Relaxed structures from a DFT study of an ordered alloy with Be on 1 of 8 Al sites in AlN (P63mc); wurtzite structure, neutral Al7BeN8 cell of symmetry P3m1, in tension along [0001]

They can include metastable forms, forms that only their symmetry keeps from distorting, and reference structures, such as a clean host or a free molecule. Many lattices were held, and may come from another functional.

The crystal with its guest (Al7BeN8), relaxed in r2SCAN with the lattice free:
{"group": "P3m1", "cell": {"a": 6.178, "c": 4.9}, "sites": [["Al", "1a", 0, 0, 0.5032], ["Al", "3d", 0.1668, 0.3336, 0.0048], ["Al", "3d", 0.5025, 0.0049, 0.5043], ["Be", "1c", "2/3", "1/3", 0.0043], ["N", "1a", 0, 0, 0.119], ["N", "1c", "2/3", "1/3", 0.6311], ["N", "3d", 0.167, 0.3339, 0.6175], ["N", "3d", 0.5049, 0.0097, 0.1155]]}

The crystal with its guest (Al7BeN8, net moment 1 μB), relaxed in r2SCAN with the lattice free:
{"group": "P3m1", "cell": {"a": 6.178, "c": 4.97}, "sites": [["Al", "1a", 0, 0, 0.4997], ["Al", "3d", 0.0073, 0.5036, 0.4981], ["Al", "3d", 0.166, 0.332, 0.002], ["Be", "1c", "2/3", "1/3", 0.0797], ["N", "1a", 0, 0, 0.1204], ["N", "1c", "2/3", "1/3", 0.5769], ["N", "3d", 0.1667, 0.3334, 0.6199], ["N", "3d", 0.5047, 0.0094, 0.1157]]}

The crystal with its guest (Al7BeN8, net moment 1 μB), relaxed in r2SCAN with the lattice free:
{"group": "Cm", "cell": {"a": 10.755, "b": 6.176, "c": 4.952, "beta": 90.57}, "sites": [["Al", "2a", 0.1661, 0, 0.0013], ["Al", "2a", 0.3314, 0.5, 0.4774], ["Al", "2a", 0.3325, 0, 0.4986], ["Al", "4b", 0.0853, 0.2536, 0.501], ["Al", "4b", 0.4199, 0.2421, 0.9993], ["Be", "2a", 0.135, 0.5, 0.0254], ["N", "2a", 0.1659, 0, 0.3845], ["N", "2a", 0.166, 0.5, 0.3625], ["N", "2a", 0.332, 0, 0.8799], ["N", "2a", 0.3528, 0.5, 0.8604], ["N", "4b", 0.0865, 0.26, 0.8844], ["N", "4b", 0.4174, 0.248, 0.3783]]}

The crystal with its guest (Al7BeN8, net moment 1 μB), relaxed in r2SCAN with its tensile strain held at 1% and its other strains free:
{"group": "P3m1", "cell": {"a": 6.168, "c": 5.019}, "sites": [["Al", "1c", "2/3", "1/3", 0.5013], ["Al", "3d", 0.1626, 0.3252, 0.5035], ["Al", "3d", 0.3347, 0.1674, 0.999], ["Be", "1b", "1/3", "2/3", 0.9158], ["N", "1b", "1/3", "2/3", 0.4277], ["N", "1c", "2/3", "1/3", 0.8785], ["N", "3d", 0.1711, 0.3421, 0.8829], ["N", "3d", 0.3334, 0.1667, 0.3788]]}

The crystal with its guest (Al7BeN8, net moment 1 μB), relaxed in r2SCAN with its tensile strain held at 2.5% and its other strains free:
{"group": "P3m1", "cell": {"a": 6.154, "c": 5.094}, "sites": [["Al", "1a", 0, 0, 0.4975], ["Al", "3d", 0.0094, 0.5047, 0.4943], ["Al", "3d", 0.166, 0.3319, 0.9998], ["Be", "1c", "2/3", "1/3", 0.0897], ["N", "1a", 0, 0, 0.1232], ["N", "1c", "2/3", "1/3", 0.5659], ["N", "3d", 0.1666, 0.3333, 0.6228], ["N", "3d", 0.504, 0.008, 0.119]]}

The crystal with its guest (Al7BeN8, net moment 1 μB), relaxed in r2SCAN with its tensile strain held at 5% and its other strains free:
{"group": "P3m1", "cell": {"a": 6.133, "c": 5.218}, "sites": [["Al", "1c", "2/3", "1/3", 0.504], ["Al", "3d", 0.1611, 0.3222, 0.5088], ["Al", "3d", 0.3347, 0.1674, 0.0016], ["Be", "1b", "1/3", "2/3", 0.9024], ["N", "1b", "1/3", "2/3", 0.4444], ["N", "1c", "2/3", "1/3", 0.8747], ["N", "3d", 0.1699, 0.3399, 0.8781], ["N", "3d", 0.3334, 0.1667, 0.375]]}

The crystal with its guest (Al7BeN8, net moment 1 μB), relaxed in r2SCAN with its tensile strain held at 7.5% and its other strains free:
{"group": "P3m1", "cell": {"a": 6.117, "c": 5.342}, "sites": [["Al", "1c", "2/3", "1/3", 0.4956], ["Al", "3d", 0.1603, 0.3206, 0.4885], ["Al", "3d", 0.3346, 0.1673, 0.9979], ["Be", "1b", "1/3", "2/3", 0.1033], ["N", "1b", "1/3", "2/3", 0.5462], ["N", "1c", "2/3", "1/3", 0.1269], ["N", "3d", 0.1693, 0.3386, 0.1244], ["N", "3d", 0.3333, 0.1666, 0.6265]]}

The crystal with its guest (Al7BeN8, net moment 1 μB), relaxed in r2SCAN with its tensile strain held at 10% and its other strains free:
{"group": "P3m1", "cell": {"a": 6.104, "c": 5.467}, "sites": [["Al", "1b", "1/3", "2/3", 0.4957], ["Al", "3d", 0.0011, 0.5006, 0.9983], ["Al", "3d", 0.3474, 0.1737, 0.4863], ["Be", "1a", 0, 0, 0.1095], ["N", "1a", 0, 0, 0.5371], ["N", "1b", "1/3", "2/3", 0.1274], ["N", "3d", 0.3292, 0.1646, 0.1264], ["N", "3d", 0.5001, 0.0002, 0.6272]]}

The crystal with its guest (Al7BeN8, net moment 1 μB), relaxed in r2SCAN with its tensile strain held at 12.5% and its other strains free:
{"group": "P3m1", "cell": {"a": 6.095, "c": 5.591}, "sites": [["Al", "1c", "2/3", "1/3", 0.4976], ["Al", "3d", 0.159, 0.318, 0.4843], ["Al", "3d", 0.3342, 0.1671, 0], ["Be", "1b", "1/3", "2/3", 0.1149], ["N", "1b", "1/3", "2/3", 0.5282], ["N", "1c", "2/3", "1/3", 0.1273], ["N", "3d", 0.1683, 0.3367, 0.1279], ["N", "3d", 0.3328, 0.1664, 0.6265]]}

The crystal with its guest (Al7BeN8, net moment 1 μB), relaxed in r2SCAN with its tensile strain held at 15% and its other strains free:
{"group": "P3m1", "cell": {"a": 6.089, "c": 5.715}, "sites": [["Al", "1a", 0, 0, 0.4994], ["Al", "3d", 0.0162, 0.5081, 0.5172], ["Al", "3d", 0.1663, 0.3326, 0.9969], ["Be", "1c", "2/3", "1/3", 0.8823], ["N", "1a", 0, 0, 0.8742], ["N", "1c", "2/3", "1/3", 0.4794], ["N", "3d", 0.1672, 0.3343, 0.3754], ["N", "3d", 0.5015, 0.0029, 0.8708]]}

The crystal with its guest (Al7BeN8, net moment 1 μB), relaxed in r2SCAN with its tensile strain held at 17.5% and its other strains free:
{"group": "P3m1", "cell": {"a": 6.091, "c": 5.839}, "sites": [["Al", "1a", 0, 0, 0.5076], ["Al", "3d", 0.0167, 0.5083, 0.4811], ["Al", "3d", 0.1666, 0.3332, 0.0098], ["Be", "1c", "2/3", "1/3", 0.1197], ["N", "1a", 0, 0, 0.1206], ["N", "1c", "2/3", "1/3", 0.5149], ["N", "3d", 0.1676, 0.3352, 0.6187], ["N", "3d", 0.5015, 0.003, 0.1308]]}

The crystal with its guest (Al7BeN8, net moment 1 μB), relaxed in r2SCAN with its tensile strain held at 20% and its other strains free:
{"group": "P3m1", "cell": {"a": 6.106, "c": 5.964}, "sites": [["Al", "1c", "2/3", "1/3", 0.5221], ["Al", "3d", 0.1584, 0.3167, 0.4784], ["Al", "3d", 0.3326, 0.1663, 0.0215], ["Be", "1b", "1/3", "2/3", 0.1221], ["N", "1b", "1/3", "2/3", 0.5089], ["N", "1c", "2/3", "1/3", 0.1089], ["N", "3d", 0.1685, 0.337, 0.1329], ["N", "3d", 0.3296, 0.1648, 0.6078]]}

The crystal with its guest (Al7BeN8, net moment 1 μB), relaxed in r2SCAN with its tensile strain held at 18.75% and its other strains free:
{"group": "P3m1", "cell": {"a": 6.095, "c": 5.901}, "sites": [["Al", "1b", "1/3", "2/3", 0.5126], ["Al", "3d", 0.3501, 0.1751, 0.4801], ["Al", "3d", 0.5001, 0.0001, 0.0144], ["Be", "1a", 0, 0, 0.1206], ["N", "1a", 0, 0, 0.5116], ["N", "1b", "1/3", "2/3", 0.1166], ["N", "3d", 0.3301, 0.1651, 0.1318], ["N", "3d", 0.5013, 0.0026, 0.6146]]}

The crystal with its guest (Al7BeN8, net moment 1 μB), relaxed in r2SCAN with its tensile strain held at 16.5% and its other strains free:
{"group": "P3m1", "cell": {"a": 6.09, "c": 5.79}, "sites": [["Al", "1a", 0, 0, 0.505], ["Al", "3d", 0.0165, 0.5082, 0.4817], ["Al", "3d", 0.1665, 0.333, 0.0066], ["Be", "1c", "2/3", "1/3", 0.1188], ["N", "1a", 0, 0, 0.1219], ["N", "1c", "2/3", "1/3", 0.5174], ["N", "3d", 0.1675, 0.3349, 0.6214], ["N", "3d", 0.5014, 0.0028, 0.1306]]}

The crystal with its guest (Al7BeN8), relaxed in PBEsol with the lattice free:
{"group": "P3m1", "cell": {"a": 6.193, "c": 4.902}, "sites": [["Al", "1b", "1/3", "2/3", 0.5038], ["Al", "3d", 0.3275, 0.1637, 0.5044], ["Al", "3d", 0.5004, 0.0008, 0.0055], ["Be", "1a", 0, 0, 0.0023], ["N", "1a", 0, 0, 0.6346], ["N", "1b", "1/3", "2/3", 0.1184], ["N", "3d", 0.3219, 0.161, 0.1148], ["N", "3d", 0.5004, 0.0008, 0.6169]]}

The crystal with its guest (Al7BeN8), relaxed in PBEsol with its tensile strain held at 1% and its other strains free:
{"group": "P3m1", "cell": {"a": 6.176, "c": 4.951}, "sites": [["Al", "1a", 0, 0, 0.5024], ["Al", "3d", 0.167, 0.3339, 0.0035], ["Al", "3d", 0.5029, 0.0059, 0.5029], ["Be", "1c", "2/3", "1/3", 0.9986], ["N", "1a", 0, 0, 0.1202], ["N", "1c", "2/3", "1/3", 0.6369], ["N", "3d", 0.167, 0.334, 0.6186], ["N", "3d", 0.5054, 0.0108, 0.117]]}

The crystal with its guest (Al7BeN8), relaxed in PBEsol with its tensile strain held at 2.5% and its other strains free:
{"group": "P3m1", "cell": {"a": 6.15, "c": 5.024}, "sites": [["Al", "1b", "1/3", "2/3", 0.5002], ["Al", "3d", 0.3275, 0.1638, 0.5009], ["Al", "3d", 0.5001, 0.0003, 0.0005], ["Be", "1a", 0, 0, 0.9937], ["N", "1a", 0, 0, 0.6399], ["N", "1b", "1/3", "2/3", 0.1224], ["N", "3d", 0.3234, 0.1617, 0.1202], ["N", "3d", 0.5002, 0.0003, 0.621]]}

The crystal with its guest (Al7BeN8), relaxed in PBEsol with its tensile strain held at 5% and its other strains free:
{"group": "P3m1", "cell": {"a": 6.114, "c": 5.147}, "sites": [["Al", "1c", "2/3", "1/3", 0.5028], ["Al", "3d", 0.1694, 0.3387, 0.5016], ["Al", "3d", 0.3335, 0.1668, 0.0034], ["Be", "1b", "1/3", "2/3", 0.0109], ["N", "1b", "1/3", "2/3", 0.3575], ["N", "1c", "2/3", "1/3", 0.8745], ["N", "3d", 0.1712, 0.3424, 0.8759], ["N", "3d", 0.3334, 0.1667, 0.3758]]}

The crystal with its guest (Al7BeN8), relaxed in PBEsol with its tensile strain held at 7.5% and its other strains free:
{"group": "P3m1", "cell": {"a": 6.09, "c": 5.269}, "sites": [["Al", "1a", 0, 0, 0.5045], ["Al", "3d", 0.1666, 0.3332, 0.0057], ["Al", "3d", 0.5026, 0.0052, 0.5032], ["Be", "1c", "2/3", "1/3", 0.0097], ["N", "1a", 0, 0, 0.8727], ["N", "1c", "2/3", "1/3", 0.3581], ["N", "3d", 0.1666, 0.3332, 0.3742], ["N", "3d", 0.5044, 0.0087, 0.874]]}

The crystal with its guest (Al7BeN8), relaxed in PBEsol with its tensile strain held at 10% and its other strains free:
{"group": "P3m1", "cell": {"a": 6.073, "c": 5.392}, "sites": [["Al", "1c", "2/3", "1/3", 0.5055], ["Al", "3d", 0.1691, 0.3383, 0.5043], ["Al", "3d", 0.3334, 0.1667, 0.0072], ["Be", "1b", "1/3", "2/3", 0.0063], ["N", "1b", "1/3", "2/3", 0.36], ["N", "1c", "2/3", "1/3", 0.8716], ["N", "3d", 0.1709, 0.3419, 0.8729], ["N", "3d", 0.3336, 0.1668, 0.3732]]}

The crystal with its guest (Al7BeN8), relaxed in PBEsol with its tensile strain held at 11.25% and its other strains free:
{"group": "P3m1", "cell": {"a": 6.065, "c": 5.453}, "sites": [["Al", "1c", "2/3", "1/3", 0.4941], ["Al", "3d", 0.169, 0.3381, 0.4947], ["Al", "3d", 0.3331, 0.1665, 0.9922], ["Be", "1b", "1/3", "2/3", 0.0016], ["N", "1b", "1/3", "2/3", 0.6357], ["N", "1c", "2/3", "1/3", 0.1285], ["N", "3d", 0.1708, 0.3416, 0.1274], ["N", "3d", 0.3335, 0.1667, 0.6271]]}

The crystal with its guest (Al7BeN8), relaxed in PBEsol with its tensile strain held at 15% and its other strains free, with forces of up to 0.14 eV/Å left:
{"group": "P3m1", "cell": {"a": 6.089, "c": 5.637}, "sites": [["Al", "1c", "2/3", "1/3", 0.4964], ["Al", "3d", 0.1605, 0.321, 0.4848], ["Al", "3d", 0.3329, 0.1665, 0.9923], ["Be", "1b", "1/3", "2/3", 0.1579], ["N", "1b", "1/3", "2/3", 0.5029], ["N", "1c", "2/3", "1/3", 0.1267], ["N", "3d", 0.1653, 0.3305, 0.1286], ["N", "3d", 0.3333, 0.1666, 0.6276]]}

The crystal with its guest (Al7BeN8), relaxed in PBEsol with its tensile strain held at 13.75% and its other strains free, with forces of up to 0.11 eV/Å left:
{"group": "P3m1", "cell": {"a": 6.098, "c": 5.576}, "sites": [["Al", "1b", "1/3", "2/3", 0.4955], ["Al", "3d", 0.345, 0.1725, 0.4866], ["Al", "3d", 0.5002, 0.0003, 0.9926], ["Be", "1a", 0, 0, 0.149], ["N", "1a", 0, 0, 0.508], ["N", "1b", "1/3", "2/3", 0.1276], ["N", "3d", 0.0003, 0.5002, 0.6283], ["N", "3d", 0.3352, 0.1676, 0.1271]]}

The crystal with its guest (Al7BeN8), relaxed in PBEsol with its tensile strain held at 12.81% and its other strains free:
{"group": "P3m1", "cell": {"a": 6.057, "c": 5.529}, "sites": [["Al", "1a", 0, 0, 0.5063], ["Al", "3d", 0.1671, 0.3341, 0.0085], ["Al", "3d", 0.5021, 0.0042, 0.5073], ["Be", "1c", "2/3", "1/3", 0.9775], ["N", "1a", 0, 0, 0.8719], ["N", "1c", "2/3", "1/3", 0.3754], ["N", "3d", 0.1667, 0.3333, 0.3731], ["N", "3d", 0.5039, 0.0078, 0.8727]]}

The crystal with its guest (Al7BeN8), relaxed in PBEsol with its tensile strain held at 12.5% and its other strains free:
{"group": "P3m1", "cell": {"a": 6.058, "c": 5.514}, "sites": [["Al", "1b", "1/3", "2/3", 0.494], ["Al", "3d", 0.329, 0.1645, 0.4929], ["Al", "3d", 0.5003, 0.0007, 0.9916], ["Be", "1a", 0, 0, 0.0174], ["N", "1a", 0, 0, 0.6271], ["N", "1b", "1/3", "2/3", 0.1283], ["N", "3d", 0.0001, 0.5, 0.627], ["N", "3d", 0.3257, 0.1628, 0.1275]]}

The crystal with its guest (Al7BeN8, net moment 1 μB), relaxed in RPBE with the lattice free:
{"group": "P3m1", "cell": {"a": 6.259, "c": 5.039}, "sites": [["Al", "1b", "1/3", "2/3", 0.4997], ["Al", "3d", 0.0013, 0.5006, 0.0022], ["Al", "3d", 0.3397, 0.1699, 0.4982], ["Be", "1a", 0, 0, 0.0821], ["N", "1a", 0, 0, 0.5746], ["N", "1b", "1/3", "2/3", 0.1204], ["N", "3d", 0.324, 0.162, 0.1152], ["N", "3d", 0.5, 0, 0.6201]]}

The crystal with its guest (Al7BeN8, net moment 1 μB), relaxed in RPBE with its tensile strain held at 1% and its other strains free:
{"group": "P3m1", "cell": {"a": 6.249, "c": 5.089}, "sites": [["Al", "1b", "1/3", "2/3", 0.4988], ["Al", "3d", 0.0013, 0.5006, 0.0013], ["Al", "3d", 0.3408, 0.1704, 0.4965], ["Be", "1a", 0, 0, 0.088], ["N", "1a", 0, 0, 0.5684], ["N", "1b", "1/3", "2/3", 0.1216], ["N", "3d", 0, 0.5, 0.6214], ["N", "3d", 0.3246, 0.1623, 0.1165]]}

The crystal with its guest (Al7BeN8, net moment 1 μB), relaxed in RPBE with its tensile strain held at 2.5% and its other strains free:
{"group": "P3m1", "cell": {"a": 6.235, "c": 5.165}, "sites": [["Al", "1c", "2/3", "1/3", 0.4976], ["Al", "3d", 0.1623, 0.3246, 0.4943], ["Al", "3d", 0.3347, 0.1673, 0.0001], ["Be", "1b", "1/3", "2/3", 0.0945], ["N", "1b", "1/3", "2/3", 0.5608], ["N", "1c", "2/3", "1/3", 0.1233], ["N", "3d", 0.1706, 0.3412, 0.1184], ["N", "3d", 0.3334, 0.1667, 0.6231]]}

The crystal with its guest (Al7BeN8, net moment 1 μB), relaxed in RPBE with its tensile strain held at 5% and its other strains free:
{"group": "P3m1", "cell": {"a": 6.214, "c": 5.291}, "sites": [["Al", "1a", 0, 0, 0.5037], ["Al", "3d", 0.0107, 0.5054, 0.509], ["Al", "3d", 0.166, 0.332, 0.0011], ["Be", "1c", "2/3", "1/3", 0.8958], ["N", "1a", 0, 0, 0.8747], ["N", "1c", "2/3", "1/3", 0.4511], ["N", "3d", 0.1666, 0.3332, 0.3747], ["N", "3d", 0.5032, 0.0064, 0.8788]]}

The crystal with its guest (Al7BeN8, net moment 1 μB), relaxed in RPBE with its tensile strain held at 7.5% and its other strains free:
{"group": "P3m1", "cell": {"a": 6.198, "c": 5.417}, "sites": [["Al", "1c", "2/3", "1/3", 0.4961], ["Al", "3d", 0.1605, 0.321, 0.4883], ["Al", "3d", 0.3344, 0.1672, 0.9985], ["Be", "1b", "1/3", "2/3", 0.1122], ["N", "1b", "1/3", "2/3", 0.5379], ["N", "1c", "2/3", "1/3", 0.1267], ["N", "3d", 0.1692, 0.3384, 0.1235], ["N", "3d", 0.3334, 0.1667, 0.6267]]}

The crystal with its guest (Al7BeN8, net moment 1 μB), relaxed in RPBE with its tensile strain held at 10% and its other strains free:
{"group": "P3m1", "cell": {"a": 6.184, "c": 5.543}, "sites": [["Al", "1b", "1/3", "2/3", 0.4966], ["Al", "3d", 0.0009, 0.5004, 0.9988], ["Al", "3d", 0.3467, 0.1734, 0.4863], ["Be", "1a", 0, 0, 0.1169], ["N", "1a", 0, 0, 0.5295], ["N", "1b", "1/3", "2/3", 0.1272], ["N", "3d", 0.3295, 0.1647, 0.1256], ["N", "3d", 0.5001, 0.0001, 0.6272]]}

The crystal with its guest (Al7BeN8, net moment 1 μB), relaxed in RPBE with its tensile strain held at 12.5% and its other strains free:
{"group": "P3m1", "cell": {"a": 6.174, "c": 5.669}, "sites": [["Al", "1b", "1/3", "2/3", 0.4985], ["Al", "3d", 0.0006, 0.5003, 0.0001], ["Al", "3d", 0.3476, 0.1738, 0.4847], ["Be", "1a", 0, 0, 0.1225], ["N", "1a", 0, 0, 0.5203], ["N", "1b", "1/3", "2/3", 0.1268], ["N", "3d", 0.3305, 0.1652, 0.1272], ["N", "3d", 0.5002, 0.0005, 0.6267]]}

The crystal with its guest (Al7BeN8, net moment 1 μB), relaxed in RPBE with its tensile strain held at 15% and its other strains free:
{"group": "P3m1", "cell": {"a": 6.169, "c": 5.795}, "sites": [["Al", "1c", "2/3", "1/3", 0.5038], ["Al", "3d", 0.1592, 0.3183, 0.483], ["Al", "3d", 0.3336, 0.1668, 0.004], ["Be", "1b", "1/3", "2/3", 0.1269], ["N", "1b", "1/3", "2/3", 0.5124], ["N", "1c", "2/3", "1/3", 0.1236], ["N", "3d", 0.1679, 0.3359, 0.1284], ["N", "3d", 0.3322, 0.1661, 0.6237]]}

The crystal with its guest (Al7BeN8, net moment 1 μB), relaxed in RPBE with its tensile strain held at 17.5% and its other strains free:
{"group": "P3m1", "cell": {"a": 6.172, "c": 5.921}, "sites": [["Al", "1b", "1/3", "2/3", 0.5131], ["Al", "3d", 0.3489, 0.1745, 0.481], ["Al", "3d", 0.5001, 0.0002, 0.0109], ["Be", "1a", 0, 0, 0.1291], ["N", "1a", 0, 0, 0.5057], ["N", "1b", "1/3", "2/3", 0.1169], ["N", "3d", 0.3305, 0.1653, 0.1297], ["N", "3d", 0.5012, 0.0025, 0.6182]]}

The crystal with its guest (Al7BeN8, net moment 1 μB), relaxed in RPBE with its tensile strain held at 16.1% and its other strains free:
{"group": "P3m1", "cell": {"a": 6.169, "c": 5.85}, "sites": [["Al", "1c", "2/3", "1/3", 0.4921], ["Al", "3d", 0.159, 0.3181, 0.518], ["Al", "3d", 0.3333, 0.1667, 0.9937], ["Be", "1b", "1/3", "2/3", 0.8716], ["N", "1b", "1/3", "2/3", 0.491], ["N", "1c", "2/3", "1/3", 0.8795], ["N", "3d", 0.1678, 0.3356, 0.8708], ["N", "3d", 0.3316, 0.1658, 0.3781]]}
